Relaxed structures from a DFT study of interstitial Fe at the 90° Shockley partial in Ge (Fd-3m)

They can include metastable forms and reference structures, such as a clean host or a free molecule. Learned potentials proposed many of the starting structures, and made any amorphous part.

The defect in the dipole's cell (FeGe576, net moment 3.9 μB), relaxed in r2SCAN:
577
Lattice="19.6782 -19.7375 0.0104 21.9969 19.7375 -0.0297 0 0 16.0607" pbc="T T T"
Ge 20.506 -16.856 0.018
Ge 22.787 -16.02 0.015
Ge 15.739 -13.559 0.016
Ge 22.693 -13.563 0.011
Ge 18.056 -12.734 0.017
Ge 24.971 -12.7 0.008
Ge 11.01 -10.29 0.015
Ge 18.022 -10.267 0.012
Ge 24.94 -10.259 0.004
Ge 20.344 -9.45 0.009
Ge 20.372 -6.987 0.009
Ge 27.252 -7.011 -0.007
Ge 15.731 -6.156 0.003
Ge 22.696 -6.164 0.003
Ge 29.563 -6.237 0.023
Ge 8.613 -6.141 0.006
Ge 29.612 -3.8 -0.006
Ge 36.329 -3.798 -0.014
Ge 15.831 -3.688 0.002
Ge 22.795 -3.702 0.002
Ge 3.829 -2.876 0.018
Ge 18.203 -2.878 0.001
Ge 18.52 -0.426 0.007
Ge 1.128 0.415 0.035
Ge 35.538 2.829 0.003
Ge 7.673 2.917 -0.006
Ge 21.152 2.871 -0.004
Ge 14.358 3.018 0.014
Ge 30.619 3.599 0.025
Ge 23.498 3.704 -0.005
Ge 37.838 3.712 -0.001
Ge 16.661 3.764 0
Ge 30.654 6.1 0.009
Ge 16.723 6.199 0.003
Ge 23.611 6.165 -0.006
Ge 33.004 6.943 -0.01
Ge 19.028 7.005 -0.005
Ge 25.953 6.976 -0.002
Ge 25.984 9.445 -0.006
Ge 12.16 9.451 -0.016
Ge 19.049 9.453 -0.002
Ge 14.46 10.247 0.018
Ge 21.352 10.282 -0.01
Ge 28.316 10.264 0.005
Ge 14.439 12.679 0.049
Ge 21.317 12.738 -0.012
Ge 28.29 12.742 -0.009
Ge 16.724 13.505 -0.014
Ge 23.621 13.565 -0.014
Ge 23.524 16.025 -0.014
Ge 18.899 16.837 -0.014
Ge 31.962 -3.08 0.089
Ge 3.494 -0.413 0.082
Ge 7.949 0.45 0.07
Ge 13.925 0.641 0.272
Ge 32.474 -0.619 0.75
Ge 11.604 0.648 1.301
Ge 34.79 -0.611 1.76
Ge 11.043 3 1.839
Ge 12.198 -6.08 1.942
Ge 12.233 -3.576 1.871
Ge 24.333 0.412 1.936
Ge 8.715 7.06 1.937
Ge 17.051 -16.852 2.027
Ge 19.344 -16.014 2.028
Ge 19.235 -13.557 2.021
Ge 26.123 -13.53 2
Ge 14.519 -12.776 2.023
Ge 21.537 -12.733 2.017
Ge 14.509 -10.284 2.011
Ge 21.5 -10.277 2.013
Ge 28.372 -10.257 1.983
Ge 16.846 -9.454 2.022
Ge 30.689 -9.516 2.004
Ge 9.84 -9.433 2.025
Ge 23.803 -9.445 2.014
Ge 30.677 -7.1 2.013
Ge 16.877 -6.977 2.022
Ge 23.824 -6.993 2.012
Ge 9.844 -6.924 2.01
Ge 19.22 -6.166 2.018
Ge 26.138 -6.184 2.005
Ge 5.032 -3.687 2.031
Ge 19.325 -3.7 2.02
Ge 26.181 -3.727 1.998
Ge 28.512 -2.958 2.034
Ge 35.233 -3.001 2.011
Ge 21.672 -2.872 2.009
Ge 7.354 -2.826 2.041
Ge 14.677 -2.815 1.988
Ge 21.963 -0.417 1.988
Ge 28.79 -0.405 1.956
Ge 17.491 0.425 2.037
Ge 39.37 0.421 1.994
Ge 4.265 2.885 2.015
Ge 17.72 2.881 2.012
Ge 24.656 2.864 1.99
Ge 27.05 3.648 1.988
Ge 34.217 3.568 2.002
Ge 20.041 3.706 2.007
Ge 6.509 3.766 1.98
Ge 13.272 3.896 1.995
Ge 27.132 6.13 1.994
Ge 34.178 6.082 1.995
Ge 20.148 6.163 2.003
Ge 13.3 6.301 2.009
Ge 29.493 6.927 2.035
Ge 15.61 7.032 2.011
Ge 22.467 6.995 2.001
Ge 29.509 9.432 2.01
Ge 15.614 9.459 2.022
Ge 22.501 9.457 2.001
Ge 17.906 10.277 2.006
Ge 24.822 10.281 1.999
Ge 17.87 12.72 2.006
Ge 24.796 12.747 1.997
Ge 20.155 13.556 1.999
Ge 27.116 13.582 1.999
Ge 20.056 16.006 1.991
Ge 22.333 16.848 1.992
Ge 22.018 19.309 2.005
Ge 32.967 -6.325 2.101
Ge 32.995 -3.908 2.143
Fe 30.857 -2.047 2.06
Ge 15.178 -0.385 2.082
Ge 4.669 0.435 2.088
Ge 31.761 2.844 2.095
Ge 7.083 -0.355 2.195
Ge 31.037 0.49 2.515
Ge 11.742 -0.357 3.604
Ge 11.128 -2.764 3.908
Ge 38.184 -0.438 3.946
Ge 35.774 0.365 3.851
Ge 9.888 3.851 3.861
Ge 9.873 6.274 3.921
Ge 20.515 -16.85 4.035
Ge 22.793 -16.01 4.033
Ge 15.732 -13.577 4.025
Ge 22.69 -13.56 4.025
Ge 18.052 -12.747 4.028
Ge 24.978 -12.731 4.018
Ge 11.009 -10.296 4.027
Ge 18.022 -10.281 4.024
Ge 24.936 -10.288 4.017
Ge 20.343 -9.461 4.022
Ge 27.229 -9.473 3.999
Ge 13.337 -9.423 4.011
Ge 20.372 -6.999 4.02
Ge 27.228 -7.045 4.014
Ge 13.352 -6.92 3.984
Ge 29.545 -6.336 4.019
Ge 22.691 -6.17 4.019
Ge 8.681 -6.055 4.029
Ge 15.713 -6.128 4.028
Ge 36.343 -3.775 4.041
Ge 22.791 -3.714 4.012
Ge 15.787 -3.647 4.034
Ge 8.669 -3.533 4.02
Ge 3.8 -2.885 4.029
Ge 18.181 -2.862 4.03
Ge 25.11 -2.882 4.019
Ge 3.475 -0.422 4.037
Ge 25.334 -0.428 3.984
Ge 1.149 0.426 4.014
Ge 20.871 0.417 4.033
Ge 27.645 0.38 3.958
Ge 28.168 2.811 4.028
Ge 35.501 2.836 3.991
Ge 14.295 2.907 3.978
Ge 21.165 2.872 4.011
Ge 7.622 3.015 4.014
Ge 16.607 3.712 4.015
Ge 23.513 3.7 4.001
Ge 37.821 3.692 3.997
Ge 16.701 6.164 4.017
Ge 23.623 6.167 4.003
Ge 33.005 6.934 4.014
Ge 19.01 6.983 4.01
Ge 25.968 6.981 3.999
Ge 12.161 7.064 4.015
Ge 19.039 9.434 4.009
Ge 12.155 9.482 4.025
Ge 26.003 9.461 4.001
Ge 14.469 10.233 4.042
Ge 21.341 10.271 4.009
Ge 28.341 10.297 4.01
Ge 21.308 12.727 4.006
Ge 28.338 12.793 4.001
Ge 16.722 13.52 4.022
Ge 23.61 13.554 4.003
Ge 23.504 16.011 3.999
Ge 18.908 16.849 3.999
Ge 29.547 -3.93 4.051
Ge 18.499 -0.41 4.084
Ge 14.035 0.447 4.061
Ge 30.651 6.09 4.075
Ge 14.456 12.653 4.079
Ge 31.793 -3.01 4.2
Ge 30.613 3.585 4.151
Ge 8.049 0.627 4.299
Ge 31.193 -0.612 4.768
Ge 10.36 0.638 5.339
Ge 28.883 -0.639 5.776
Ge 10.923 2.979 5.868
Ge 17.024 -16.86 6.04
Ge 19.326 -16.026 6.042
Ge 19.226 -13.566 6.039
Ge 26.123 -13.512 6.04
Ge 14.556 -12.739 6.033
Ge 21.53 -12.742 6.036
Ge 14.527 -10.261 6.016
Ge 21.491 -10.286 6.033
Ge 28.384 -10.262 6.002
Ge 23.794 -9.461 6.025
Ge 30.686 -9.47 6.04
Ge 9.838 -9.44 6.037
Ge 16.86 -9.446 6.029
Ge 16.888 -6.977 6.024
Ge 23.81 -7.013 6.027
Ge 9.844 -6.935 6.032
Ge 19.229 -6.167 6.027
Ge 26.116 -6.21 6.022
Ge 12.192 -6.088 6.009
Ge 26.17 -3.775 6.026
Ge 5.016 -3.708 6.025
Ge 19.338 -3.706 6.024
Ge 12.219 -3.586 5.981
Ge 28.468 -3.016 6.023
Ge 21.684 -2.874 6.024
Ge 35.196 -2.912 6.028
Ge 7.317 -2.822 6.017
Ge 21.98 -0.422 6.034
Ge 34.903 -0.449 5.967
Ge 24.311 0.426 6.016
Ge 39.355 0.414 5.952
Ge 4.271 2.899 6.03
Ge 17.705 2.873 6.025
Ge 24.636 2.878 6.018
Ge 13.233 3.739 5.996
Ge 20.037 3.698 6.016
Ge 27.01 3.687 6.015
Ge 34.32 3.67 6.034
Ge 6.521 3.791 6.043
Ge 34.232 6.147 6.018
Ge 13.269 6.183 6.006
Ge 20.145 6.16 6.016
Ge 27.114 6.157 6.017
Ge 8.732 7.044 5.956
Ge 15.576 6.984 6.027
Ge 22.469 6.985 6.012
Ge 15.598 9.423 6.045
Ge 22.501 9.447 6.013
Ge 29.499 9.455 6.026
Ge 17.897 10.246 6.018
Ge 24.822 10.267 6.011
Ge 17.872 12.689 6.015
Ge 24.791 12.734 6.007
Ge 20.15 13.556 6.012
Ge 27.108 13.563 6.007
Ge 20.06 16.014 6.011
Ge 22.341 16.852 6.008
Ge 22.041 19.319 5.987
Ge 30.68 -7.05 6.054
Ge 32.977 -6.269 6.082
Ge 14.631 -2.814 6.067
Ge 6.803 -0.385 6.128
Ge 4.5 0.432 6.069
Ge 17.319 0.43 6.094
Ge 31.995 2.805 6.14
Ge 29.468 6.966 6.05
Ge 32.986 -3.843 6.154
Ge 14.894 -0.347 6.199
Ge 32.632 0.395 6.46
Ge 10.227 -0.389 7.617
Ge 10.85 -2.801 7.914
Ge 27.927 0.355 7.872
Ge 36.041 0.387 7.943
Ge 9.89 3.84 7.909
Ge 20.508 -16.855 8.05
Ge 22.788 -16.018 8.046
Ge 15.737 -13.562 8.047
Ge 22.696 -13.56 8.042
Ge 18.055 -12.735 8.048
Ge 24.974 -12.695 8.039
Ge 11.008 -10.293 8.047
Ge 18.021 -10.268 8.043
Ge 24.946 -10.253 8.035
Ge 13.345 -9.451 8.026
Ge 20.343 -9.45 8.04
Ge 27.248 -9.437 8.01
Ge 13.376 -6.964 8
Ge 20.371 -6.988 8.04
Ge 27.265 -6.998 8.028
Ge 15.729 -6.158 8.033
Ge 22.695 -6.164 8.036
Ge 8.612 -6.142 8.037
Ge 36.331 -3.797 8.016
Ge 8.527 -3.666 8.026
Ge 15.831 -3.688 8.033
Ge 22.797 -3.703 8.036
Ge 3.829 -2.876 8.048
Ge 18.203 -2.878 8.032
Ge 25.127 -2.876 8.029
Ge 18.52 -0.426 8.038
Ge 25.507 -0.432 7.962
Ge 38.344 -0.433 7.993
Ge 20.852 0.419 8.019
Ge 28.208 2.821 7.986
Ge 35.53 2.826 8.042
Ge 7.673 2.917 8.025
Ge 21.152 2.871 8.027
Ge 14.359 3.017 8.044
Ge 23.499 3.704 8.026
Ge 37.832 3.711 8.033
Ge 16.662 3.763 8.031
Ge 30.652 6.092 8.043
Ge 16.723 6.199 8.035
Ge 23.612 6.165 8.025
Ge 9.866 6.261 7.965
Ge 33 6.939 8.023
Ge 12.165 7.032 8.008
Ge 19.028 7.006 8.026
Ge 25.954 6.975 8.027
Ge 25.984 9.445 8.024
Ge 12.161 9.452 8.018
Ge 19.05 9.454 8.029
Ge 14.459 10.254 8.049
Ge 21.352 10.282 8.02
Ge 28.316 10.263 8.036
Ge 21.316 12.739 8.019
Ge 28.29 12.741 8.021
Ge 16.723 13.506 8.014
Ge 23.62 13.565 8.016
Ge 23.525 16.025 8.016
Ge 18.901 16.838 8.017
Ge 29.571 -6.195 8.051
Ge 29.61 -3.751 8.059
Ge 3.494 -0.413 8.114
Ge 1.129 0.416 8.067
Ge 7.949 0.45 8.101
Ge 30.621 3.59 8.071
Ge 14.436 12.688 8.083
Ge 31.916 -2.971 8.175
Ge 13.925 0.64 8.303
Ge 32.486 -0.637 8.731
Ge 11.605 0.648 9.331
Ge 34.794 -0.627 9.771
Ge 12.233 -3.576 9.902
Ge 11.043 3 9.869
Ge 26.125 -13.528 10.03
Ge 21.538 -12.732 10.048
Ge 14.503 -10.294 10.042
Ge 21.501 -10.276 10.044
Ge 28.377 -10.252 10.013
Ge 30.69 -9.499 10.032
Ge 23.804 -9.442 10.044
Ge 30.683 -7.08 10.039
Ge 23.829 -6.991 10.042
Ge 9.844 -6.925 10.04
Ge 19.218 -6.169 10.049
Ge 26.138 -6.172 10.035
Ge 12.197 -6.08 9.973
Ge 26.229 -3.719 10.034
Ge 35.224 -3.017 10.04
Ge 21.671 -2.874 10.041
Ge 14.676 -2.815 10.018
Ge 28.803 -0.452 9.999
Ge 21.961 -0.419 10.02
Ge 24.331 0.41 9.971
Ge 39.365 0.421 10.027
Ge 4.266 2.886 10.046
Ge 17.721 2.88 10.043
Ge 24.656 2.862 10.021
Ge 34.175 3.538 10.036
Ge 27.049 3.649 10.019
Ge 20.042 3.706 10.038
Ge 6.511 3.768 10.011
Ge 13.273 3.896 10.025
Ge 27.13 6.131 10.025
Ge 34.164 6.059 10.026
Ge 20.148 6.163 10.034
Ge 13.301 6.3 10.039
Ge 15.61 7.034 10.041
Ge 22.467 6.996 10.032
Ge 8.717 7.065 9.967
Ge 29.508 9.43 10.041
Ge 22.501 9.458 10.031
Ge 17.906 10.279 10.036
Ge 24.822 10.281 10.029
Ge 17.868 12.722 10.035
Ge 24.796 12.748 10.027
Ge 20.154 13.556 10.029
Ge 27.115 13.582 10.029
Ge 20.058 16.007 10.021
Ge 22.335 16.849 10.022
Ge 22.015 19.309 10.037
Ge 17.05 -16.853 10.058
Ge 19.343 -16.014 10.058
Ge 19.235 -13.557 10.052
Ge 14.507 -12.79 10.053
Ge 16.84 -9.461 10.052
Ge 9.839 -9.434 10.056
Ge 16.873 -6.981 10.053
Ge 32.969 -6.285 10.128
Ge 5.032 -3.687 10.062
Ge 19.323 -3.702 10.051
Ge 28.54 -2.912 10.072
Ge 7.353 -2.826 10.072
Ge 15.179 -0.386 10.113
Ge 4.669 0.435 10.12
Ge 17.491 0.424 10.068
Ge 31.714 2.771 10.145
Ge 29.491 6.925 10.067
Ge 15.613 9.462 10.052
Ge 32.961 -3.862 10.17
Ge 7.083 -0.355 10.226
Ge 31.092 0.368 10.448
Ge 11.742 -0.357 11.634
Ge 11.128 -2.764 11.938
Ge 35.753 0.356 11.877
Ge 9.888 3.852 11.891
Ge 24.978 -12.73 12.048
Ge 24.937 -10.287 12.046
Ge 27.23 -9.47 12.028
Ge 13.335 -9.426 12.041
Ge 20.372 -7 12.05
Ge 27.23 -7.043 12.038
Ge 13.35 -6.922 12.014
Ge 29.54 -6.311 12.041
Ge 22.691 -6.168 12.047
Ge 22.796 -3.711 12.043
Ge 25.117 -2.885 12.037
Ge 25.344 -0.429 12.014
Ge 38.171 -0.438 11.978
Ge 1.147 0.425 12.046
Ge 27.655 0.385 11.971
Ge 35.491 2.828 12.015
Ge 14.296 2.907 12.009
Ge 21.165 2.872 12.041
Ge 7.622 3.015 12.044
Ge 16.607 3.712 12.044
Ge 23.513 3.701 12.03
Ge 37.813 3.687 12.025
Ge 16.701 6.165 12.046
Ge 23.623 6.168 12.033
Ge 9.873 6.274 11.95
Ge 32.999 6.928 12.043
Ge 19.01 6.984 12.04
Ge 25.967 6.983 12.029
Ge 12.161 7.067 12.043
Ge 19.039 9.435 12.039
Ge 12.154 9.486 12.049
Ge 26.003 9.462 12.031
Ge 21.341 10.271 12.039
Ge 28.34 10.298 12.04
Ge 21.307 12.728 12.037
Ge 28.338 12.794 12.031
Ge 23.609 13.554 12.033
Ge 23.504 16.011 12.03
Ge 18.909 16.85 12.027
Ge 20.516 -16.85 12.064
Ge 22.794 -16.01 12.063
Ge 15.728 -13.582 12.054
Ge 22.691 -13.56 12.055
Ge 18.049 -12.75 12.057
Ge 11.007 -10.3 12.057
Ge 18.02 -10.283 12.054
Ge 20.342 -9.461 12.051
Ge 8.681 -6.054 12.058
Ge 15.712 -6.129 12.058
Ge 29.566 -3.907 12.051
Ge 36.346 -3.775 12.067
Ge 15.786 -3.648 12.064
Ge 8.669 -3.533 12.05
Ge 3.799 -2.885 12.06
Ge 18.179 -2.863 12.06
Ge 3.474 -0.422 12.068
Ge 18.499 -0.411 12.115
Ge 14.035 0.447 12.091
Ge 20.87 0.417 12.064
Ge 28.164 2.814 12.061
Ge 30.647 6.083 12.107
Ge 14.467 10.24 12.068
Ge 14.451 12.662 12.1
Ge 16.72 13.521 12.054
Ge 31.787 -2.989 12.174
Ge 30.604 3.578 12.182
Ge 8.05 0.627 12.329
Ge 31.234 -0.644 12.748
Ge 10.36 0.638 13.369
Ge 28.918 -0.642 13.776
Ge 10.923 2.979 13.898
Ge 14.526 -10.263 14.045
Ge 28.383 -10.263 14.03
Ge 26.117 -6.209 14.046
Ge 12.192 -6.087 14.038
Ge 26.179 -3.773 14.046
Ge 12.219 -3.586 14.011
Ge 28.479 -3.018 14.029
Ge 7.318 -2.822 14.048
Ge 34.887 -0.452 14.005
Ge 24.314 0.427 14.041
Ge 39.346 0.412 13.983
Ge 24.636 2.879 14.047
Ge 13.233 3.74 14.025
Ge 20.036 3.699 14.046
Ge 27.008 3.692 14.045
Ge 34.23 6.142 14.046
Ge 13.269 6.185 14.034
Ge 20.145 6.16 14.046
Ge 27.113 6.161 14.047
Ge 8.732 7.043 13.986
Ge 22.468 6.985 14.042
Ge 22.501 9.447 14.043
Ge 17.897 10.246 14.049
Ge 24.822 10.267 14.041
Ge 17.871 12.689 14.045
Ge 24.791 12.734 14.037
Ge 20.15 13.556 14.043
Ge 27.108 13.564 14.037
Ge 20.059 16.014 14.04
Ge 22.34 16.852 14.039
Ge 22.035 19.318 14.017
Ge 17.023 -16.861 14.066
Ge 19.325 -16.027 14.07
Ge 19.225 -13.567 14.068
Ge 26.122 -13.513 14.07
Ge 14.554 -12.742 14.062
Ge 21.529 -12.743 14.065
Ge 21.491 -10.286 14.062
Ge 23.794 -9.46 14.053
Ge 30.684 -9.469 14.066
Ge 9.838 -9.439 14.066
Ge 16.859 -9.447 14.059
Ge 16.888 -6.978 14.054
Ge 23.811 -7.012 14.055
Ge 30.676 -7.048 14.071
Ge 9.844 -6.934 14.061
Ge 32.976 -6.277 14.115
Ge 19.229 -6.167 14.056
Ge 32.993 -3.851 14.085
Ge 5.016 -3.708 14.055
Ge 19.337 -3.706 14.053
Ge 21.683 -2.873 14.051
Ge 35.202 -2.911 14.057
Ge 14.631 -2.814 14.097
Ge 21.982 -0.422 14.063
Ge 4.5 0.432 14.099
Ge 17.318 0.43 14.124
Ge 4.271 2.898 14.06
Ge 17.705 2.874 14.055
Ge 34.316 3.663 14.06
Ge 6.521 3.791 14.073
Ge 15.576 6.985 14.055
Ge 29.466 6.97 14.078
Ge 15.597 9.425 14.071
Ge 29.499 9.457 14.055
Ge 6.803 -0.385 14.158
Ge 14.893 -0.347 14.23
Ge 31.991 2.792 14.168
Ge 32.6 0.37 14.489
Ge 10.227 -0.389 15.647
Ge 10.85 -2.801 15.944
Ge 27.942 0.357 15.865
Ge 9.89 3.839 15.94
Ge 27.242 -9.448 16.039
Ge 13.376 -6.962 16.03
Ge 25.123 -2.867 16.038
Ge 25.515 -0.424 15.987
Ge 38.337 -0.434 16.027
Ge 20.852 0.42 16.048
Ge 36.032 0.386 15.976
Ge 28.207 2.824 16.014
Ge 9.865 6.26 15.994
Ge 12.165 7.031 16.037
Ge 13.346 -9.449 16.056
Ge 8.527 -3.666 16.056
